Cl on O's site in amorphous In-Ga-Zn oxide (In:Ga:Zn = 5:1:6), Fermi level at the conduction band minimum, against ½Cl2 and ½O2 by DD-PBE0 (remark: a learned potential made the glass; not checked against measurements; the sites that gave a value needn't be typical; some sites trap no further electrons; some of its traps are shallow in r2SCAN, and may ionise in a larger cell) → site-to-site standard deviation of the formation energy in charge state -1 0.42 eV
V_O in amorphous In-W-O (In:W = 5:1 at. ratio), Fermi level at the conduction band edge, relative to ½O2 by hybrid DFT (HSE06) (remark: a learned potential made the glass; not checked against measurements; single trapped electrons weren't searched, and may be lower in hybrids) → site-to-site standard deviation of the formation energy in charge state +2 0.60 eV
V_O containing one H in amorphous In_3Si_1Zn_2O_x, E_F at the CBM, chemical potentials referenced to ½O2 and ½H2 by DD-PBE0 (remark: a learned potential made the glass; not checked against measurements; some of its traps are shallow in r2SCAN, and may ionise in a larger cell; at some sites another trap is over 1 eV lower) → site-to-site standard deviation of the formation energy in charge state -1 0.48 eV
V_O containing one H in amorphous In_4Ga_1Sn_1O_x, E_F at the CBM, chemical potentials referenced to ½O2 and ½H2 by HISS (remark: a learned potential made the glass; not checked against measurements; some of its traps are shallow in r2SCAN, and may ionise in a larger cell; at some sites another trap is over 1 eV lower) → site-to-site standard deviation of the formation energy in charge state -1 0.58 eV
Cl at an interstitial site in amorphous In-Zn oxide (In:Zn = 1:3 at. ratio), Fermi level at the conduction band edge, relative to ½Cl2 by HSE06 (relaxed in HSE06) (remark: a learned potential made the glass; not checked against measurements) → site-to-site standard deviation of the formation energy in charge state -1 0.25 eV